Calculated properties

At the r2SCAN+rVV10 level, a lone niobium adatom on the bare (-111) facet of monoclinic-phase HfO2 (adsorption only, no surface reaction) (remark: this method missed its lab check; rests on an intact structure that is metastable against reacting with the surface) shows an E_b = E_slab + E_atom − E_slab+atom of 2.75 eV. According to HSE06+D3(BJ)//r2SCAN+rVV10, one In adatom on adsorbate-free wurtzite ZnO(10-10) (adsorption only, no surface reaction) (remark: the same calculation in r2SCAN+rVV10 missed its lab check; the program warned about an electronic state) has an E_b = E_slab + E_atom − E_slab+atom of 2.03 eV. According to DFT-PBEsol, Pd/1T-HfS2 monolayer (single adatom) (adsorption only, no surface reaction) (remark: the same calculation in r2SCAN+rVV10 missed its lab check) has an E_b = E_slab + E_atom − E_slab+atom of 4.04 eV. At the RPBE level, a Sn adatom on bare RuAl(110) (adsorption only, no surface reaction) (remark: the same calculation in r2SCAN+rVV10 missed its lab check) shows an E_b = E_slab + E_atom − E_slab+atom of 3.81 eV. At the RPBE level, an isolated indium adatom on TiN(111) with NH groups filling all nitrogen sites of the next growth layer (adsorption only, no surface reaction) (remark: the same calculation in r2SCAN+rVV10 missed its lab check; an idealized termination) shows an E_b = E_slab + E_atom − E_slab+atom of 1.17 eV. At the HSE06+D3(BJ)//r2SCAN+rVV10 level, a single Co adatom on bare monoclinic WO3(001) (unreacted with the surface) (remark: the same calculation in r2SCAN+rVV10 missed its lab check; may include a change of the surface itself; an atom lies within the surface) shows an E_b = E_slab + E_atom − E_slab+atom of 3.49 eV. According to rev-vdW-DF2, an isolated Ag atom on a single MoSe2 layer (adsorption only, no surface reaction) (remark: the same calculation in r2SCAN+rVV10 missed its lab check) has an E_b = E_slab + E_atom − E_slab+atom of 0.70 eV. According to DFT-PBEsol, a single Mn adatom on the Pt(111) surface (adsorption only, no surface reaction) (remark: the same calculation in r2SCAN+rVV10 missed its lab check) has an E_b = E_slab + E_atom − E_slab+atom of 4.36 eV. At the DFT-PBEsol level, a single Mn adatom on the bare W termination of WC(0001) (adsorption only, no surface reaction) (remark: the same calculation in r2SCAN+rVV10 missed its lab check) shows an E_b = E_slab + E_atom − E_slab+atom of 3.49 eV.